DFT results

Calculations on Cl substituting for As in GaAs (q = +1, S = 1/2, approximately C_3v symmetry) with HSE06 hybrid DFT (remark: this charge is never the stable one) yield an integrated spin density summed over all As sites of 0.29 electrons, an integrated spin density summed over all Cl sites of 0.08 electrons and an integrated spin density summed over all Ga sites of 0.63 electrons.
Calculations on a Zn–As defect pair (Zn_Si–As_Si) in Si (charge state +1, S = 1, approximately C_3v symmetry) with HSE06 hybrid DFT (remark: the ground state is unsure; probably depends on the cell's size) yield an integrated spin density summed over all As sites of 0.01 electrons, an integrated spin density summed over all Si sites of 1.76 electrons and an integrated spin density summed over all Zn sites of 0.23 electrons.
With HSE06 hybrid DFT, we obtain for a B–As defect pair (B_Si–As_Si) in α-quartz SiO2 (charge state -1, total spin 1/2, approximate point group C1) (remark: this charge is never the stable one) an integrated spin density summed over all As sites of 0.37 electrons, an integrated spin density summed over all B sites of 0.00 electrons, an integrated spin density summed over all O sites of 0.62 electrons and an integrated spin density summed over all Si sites of 0.01 electrons.
With PBEsol on HSE06 geometries, we obtain for As on O's site in beta-Ga2O3 [C2/m] (charge 0, spin 1/2, on the O site with 3 Ga at a mean 1.91 Å, about Cs symmetry) (remark: this charge is never the stable one) an integrated spin density summed over all As sites of 0.54 electrons, an integrated spin density summed over all Ga sites of 0.11 electrons and an integrated spin density summed over all O sites of 0.35 electrons.
Calculations on As on C's site in C [Fd-3m] (charge 0, spin 1/2, about C3v symmetry) with DD-PBE0 on HSE06 geometries (remark: the cell is far too small for this state) yield an integrated spin density summed over all As sites of 0.08 electrons and an integrated spin density summed over all C sites of 0.92 electrons.